At the GGA-PBEsol level, a Co$_\text{Fe}^{0}$ center (next to 6 Co, 1 Fe and 7 Ga) in Fe-Co-Ga compound Fe$_{3}$Co$_{2}$Ga$_{3}$ (No. 160) (48-atom supercell) shows a mean outward NN displacement Δr around the defect of 0.001 angstrom and a maximum displacement of a host atom from its unrelaxed position of 0.028 angstrom. According to r²SCAN, a neutral As-on-In antisite in InGa3As4 (Pmm2) (32-atom cell) has a mean outward NN displacement Δr around the defect of -0.001 angstrom and a maximum displacement of a host atom from its unrelaxed position of 0.057 angstrom. According to r²SCAN, a V$_\text{Ti}^{0}$ center (site 1 of 3) in Ti-Pt compound Ti$_{5}$Pt$_{3}$ (No. 65) (32-atom supercell) has a mean outward NN displacement Δr around the defect of -0.062 angstrom and a maximum displacement of a host atom from its unrelaxed position of 0.175 angstrom. At the r²SCAN level, a V$_\text{Ge}^{0}$ center in strontium rhodium iridium germanide SrRhIrGe$_{2}$ (No. 119) (25-atom supercell) shows a mean outward NN displacement Δr around the defect of -0.011 angstrom and a maximum displacement of a host atom from its unrelaxed position of 0.086 angstrom. At the r²SCAN level, a V$_\text{Ga}^{0}$ center in Ta-Rh-Ga compound TaRh$_{2}$Ga (No. 123) (32-atom supercell) (remark: doubtful: the result may have an error that comes from the set-up or the analysis) shows a mean outward NN displacement Δr around the defect of -0.016 angstrom. At the r²SCAN level, a V$_\text{Pd}^{0}$ center in Rh-Pd-Cu-In compound RhPdCuIn (No. 216) (32-atom supercell) shows a mean outward NN displacement Δr around the defect of -0.097 angstrom and a maximum displacement of a host atom from its unrelaxed position of 0.155 angstrom. At the r²SCAN level, a neutral Cu vacancy in Pt9Cu2Ga (P4/mmm) (48-atom cell) shows a mean outward NN displacement Δr around the defect of -0.030 angstrom and a maximum displacement of a host atom from its unrelaxed position of 0.035 angstrom. At the r²SCAN level, a V$_\text{N}^{0}$ center (site 6 of 7) in hafnium zirconium titanium nitride Hf$_{2}$Zr$_{4}$TiN$_{7}$ (No. 8) (42-atom supercell) shows a mean outward NN displacement Δr around the defect of 0.034 angstrom and a maximum displacement of a host atom from its unrelaxed position of 0.052 angstrom. According to r²SCAN, a neutral vacancy on the La sublattice (next to 4 Bi and 8 La) in AlBiLa6 (P4/mmm) (simulation box of 32 atoms) has a mean outward NN displacement Δr around the defect of -0.081 angstrom and a maximum displacement of a host atom from its unrelaxed position of 0.141 angstrom. At the r²SCAN level, a P$_\text{Ru}^{0}$ center (4-fold site) in zirconium ruthenium phosphide ZrRu$_{6}$P$_{4}$ (No. 187) (33-atom supercell) shows a mean outward NN displacement Δr around the defect of 0.171 angstrom and a maximum displacement of a host atom from its unrelaxed position of 0.487 angstrom. According to r²SCAN, a V$_\text{N}^{0}$ center (next to 1 Hf, 2 Ti and 3 Zr) in hafnium zirconium titanium nitride HfZr$_{2}$TiN$_{4}$ (No. 119) (32-atom supercell) has a mean outward NN displacement Δr around the defect of 0.035 angstrom and a maximum displacement of a host atom from its unrelaxed position of 0.081 angstrom. At the r²SCAN level, a Sb$_\text{Mg}^{0}$ center (site 2 of 2) in Mg$_{2}$ScSbO$_{6}$ (No. 146) (40-atom supercell) shows a mean outward NN displacement Δr around the defect of 0.092 angstrom and a maximum displacement of a host atom from its unrelaxed position of 0.243 angstrom. According to r²SCAN, a neutral Sc vacancy in Sc2NbB6 (P6/mmm) (27-atom cell) has a mean outward NN displacement Δr around the defect of 0.004 angstrom and a maximum displacement of a host atom from its unrelaxed position of 0.036 angstrom. At the GGA-PBEsol level, a neutral Dy monovacancy in Heusler DyAg2In (simulation box of 32 atoms) shows a mean outward NN displacement Δr around the defect of -0.469 angstrom and a maximum displacement of a host atom from its unrelaxed position of 0.469 angstrom. According to r²SCAN, a V$_\text{Co}^{0}$ center (11-fold site) in hafnium cobalt silicide Hf$_{2}$Co$_{12}$Si$_{7}$ (No. 174) (42-atom supercell) (remark: doubtful: the cells may be in different spin or electronic states, so their differences needn't come from the stated change) has a mean outward NN displacement Δr around the defect of -0.074 angstrom and a maximum displacement of a host atom from its unrelaxed position of 0.232 angstrom. At the r²SCAN level, a Cr$_\text{V}^{0}$ center (8-fold site) in V-W-Cr compound V$_{4}$W$_{3}$Cr (No. 123) (32-atom supercell) shows a mean outward NN displacement Δr around the defect of -0.016 angstrom and a maximum displacement of a host atom from its unrelaxed position of 0.017 angstrom. According to r²SCAN, a V$_\text{In}^{0}$ center (2-fold site) in Rh-Zn-In compound Rh$_{2}$ZnIn$_{5}$ (No. 84) (32-atom supercell) has a mean outward NN displacement Δr around the defect of 0.102 angstrom and a maximum displacement of a host atom from its unrelaxed position of 0.264 angstrom. According to r2SCAN+rVV10, a neutral Sb-on-Sc antisite in Sc2GeSb2Te7 (P-3m1) (36-atom cell) has a mean outward NN displacement Δr around the defect of 0.114 angstrom and a maximum displacement of a host atom from its unrelaxed position of 0.136 angstrom. According to r2SCAN+D3(BJ), a neutral W-on-Mo antisite defect in Mo2S8TiW (Imm2) (simulation box of 24 atoms) has a mean outward NN displacement Δr around the defect of -0.003 angstrom and a maximum displacement of a host atom from its unrelaxed position of 0.006 angstrom. According to r²SCAN, a neutral Pt vacancy in Pt6Ga8Si (R-3) (30-atom cell) has a mean outward NN displacement Δr around the defect of -0.053 angstrom and a maximum displacement of a host atom from its unrelaxed position of 0.227 angstrom. At the GGA-PBEsol level, a V$_\text{Ag}^{0}$ center in Ru-Co-Ag compound RuCo$_{2}$Ag (No. 156) (36-atom supercell) shows a mean outward NN displacement Δr around the defect of -0.039 angstrom and a maximum displacement of a host atom from its unrelaxed position of 0.066 angstrom. According to r²SCAN, a V$_\text{S}^{0}$ center in KFeSSe (No. 3) (32-atom supercell) has a mean outward NN displacement Δr around the defect of 0.395 angstrom and a maximum displacement of a host atom from its unrelaxed position of 0.444 angstrom. According to r²SCAN, a neutral C vacancy (site 1 of 2) in TaNbC2 (R3m) (28-atom cell) has a mean outward NN displacement Δr around the defect of 0.070 angstrom and a maximum displacement of a host atom from its unrelaxed position of 0.093 angstrom. At the r²SCAN level, a neutral N vacancy (next to 3 Ga and 1 In) in InGaN2 (R3m) (28-atom cell) shows a mean outward NN displacement Δr around the defect of 0.053 angstrom and a maximum displacement of a host atom from its unrelaxed position of 0.338 angstrom. According to HSE, a S$_\text{Se}^{0}$ center in Cd$_{3}$ZnS$_{3}$Se (No. 38) (32-atom supercell) has a mean outward NN displacement Δr around the defect of -0.082 angstrom and a maximum displacement of a host atom from its unrelaxed position of 0.091 angstrom. According to r²SCAN, a Mg$_\text{Sn}^{0}$ center in Mg-Zn-Sn compound Mg$_{3}$Zn$_{2}$Sn (No. 123) (54-atom supercell) has a mean outward NN displacement Δr around the defect of -0.042 angstrom and a maximum displacement of a host atom from its unrelaxed position of 0.166 angstrom. At the r²SCAN level, a V$_\text{Ti}^{0}$ center (15-fold site) in titanium zinc antimonide Ti$_{10}$ZnSb$_{5}$ (No. 5) (32-atom supercell) shows a mean outward NN displacement Δr around the defect of 0.013 angstrom and a maximum displacement of a host atom from its unrelaxed position of 0.110 angstrom. At the r²SCAN level, a neutral Zn-on-Te antisite in Zn4Se3Te (I-42m) (32-atom cell) shows a mean outward NN displacement Δr around the defect of -0.058 angstrom and a maximum displacement of a host atom from its unrelaxed position of 0.061 angstrom. At the r²SCAN level, a V$_\text{Al}^{0}$ center (next to 8 Al, 2 Mo and 2 Ta) in Ta-Nb-Mo-Al compound TaNbMoAl$_{9}$ (No. 42) (36-atom supercell) shows a mean outward NN displacement Δr around the defect of -0.052 angstrom and a maximum displacement of a host atom from its unrelaxed position of 0.189 angstrom. At the r²SCAN level, a neutral Ag-on-Sr antisite in Sr2AgAuO4 (C2/m) (24-atom cell) shows a mean outward NN displacement Δr around the defect of -0.010 angstrom and a maximum displacement of a host atom from its unrelaxed position of 0.126 angstrom. At the r²SCAN level, a V$_\text{Si}^{0}$ center in SrRh$_{2}$SiAs (No. 107) (25-atom supercell) shows a mean outward NN displacement Δr around the defect of 0.100 angstrom and a maximum displacement of a host atom from its unrelaxed position of 0.109 angstrom. At the GGA-PBEsol level, a neutral Al-on-Fe antisite defect (site 2 of 2) in Al4Fe8U (C2/m) (simulation box of 26 atoms) (remark: doubtful) shows a mean outward NN displacement Δr around the defect of 0.033 angstrom and a maximum displacement of a host atom from its unrelaxed position of 0.450 angstrom.